Calculated properties

formula; symmetry; theory; result
Pt5Zn6; Immm; r²SCAN; "N_5d(EF) of Pt in states/(eV·Pt atom) 0.17; N_3d(EF) of Zn in states/(eV·Zn atom) 0.007"
Sc11Zn4Al9; Cmmm; r²SCAN; "N_3d(EF) of Sc in states/(eV·Sc atom) 0.80; N_3d(EF) of Zn in states/(eV·Zn atom) 0.018; N_3p(EF) of Al in states/(eV·Al atom) 0.17"
gamma′-Ni3Al; -; r²SCAN; "N_3d(EF) of Ni in states/(eV·Ni atom) 0.54; N_3p(EF) of Al in states/(eV·Al atom) 0.12"
AlTiN2; P4/mmm; r²SCAN; "N_3p(EF) of Al in states/(eV·Al atom) 0.002; N_3d(EF) of Ti in states/(eV·Ti atom) 0.84; N_2p(EF) of N in states/(eV·N atom) 0.056"
V11FeB8; P2/m; r²SCAN; "N_3d(EF) of V in states/(eV·V atom) 0.51; N_3d(EF) of Fe in states/(eV·Fe atom) 0.52; N_2p(EF) of B in states/(eV·B atom) 0.063"
CaZrAs; P4/nmm; r²SCAN; "N_3d(EF) of Ca in states/(eV·Ca atom) 0.083; N_4d(EF) of Zr in states/(eV·Zr atom) 0.55; N_4s(EF) of As in states/(eV·As atom) 0.002; N_4p(EF) of As in states/(eV·As atom) 0.022"
Sc2ZrRh; Imm2; r²SCAN; "N_3d(EF) of Sc in states/(eV·Sc atom) 0.67; N_4d(EF) of Zr in states/(eV·Zr atom) 0.95; N_4d(EF) of Rh in states/(eV·Rh atom) 0.27"
TiCoZn2; P21/m; r²SCAN; "N_3d(EF) of Ti in states/(eV·Ti atom) 1.10; N_3d(EF) of Co in states/(eV·Co atom) 0.58; N_3d(EF) of Zn in states/(eV·Zn atom) 0.017"